Computed values

Within r2SCAN+rVV10, NbCsO3 (space group P-1) is found to have a magnetic moment of 0.0 Bohr magnetons per atom.

1T-TiTe2 (space group P-3m1) was studied in r2SCAN+D4, where its magnetic moment equals 0.0 Bohr magnetons per atom.

Within r²SCAN, DyAsO4 (space group I41/amd) (remark: 4f moments left out) is found to have a magnetic moment of 0.0 Bohr magnetons per atom.

Within GGA-PBE, RuLu2 (space group I4/mcm) is found to have a magnetic moment of 0.0 Bohr magnetons per atom.

ZrCsF5 (space group C2/c) was studied in r²SCAN, where its magnetic moment equals 0.0 Bohr magnetons per atom.

SrN2 (space group I4/mmm) was studied in BEEF-vdW, where its magnetic moment equals 0.0 Bohr magnetons per atom.

GeAs (space group I4mm) was studied in r2SCAN+rVV10, where its magnetic moment equals 0.0 Bohr magnetons per atom.

Within r2SCAN+rVV10, InPb2I5 (space group I4/mcm) is found to have a magnetic moment of 0.0 Bohr magnetons per atom.

Within r2SCAN+rVV10, CdI2 (space group R-3m) is found to have a magnetic moment of 0.0 Bohr magnetons per atom.

bismoclite (BiOCl) was studied in HSE06+D3, where its magnetic moment equals 0.0 Bohr magnetons per atom.

BiSb (space group R3m) was studied in r2SCAN+rVV10, where its magnetic moment equals 0.0 Bohr magnetons per atom.

Within GGA-PBE, BiPtMg (space group F-43m) is found to have a magnetic moment of 0.0 Bohr magnetons per atom.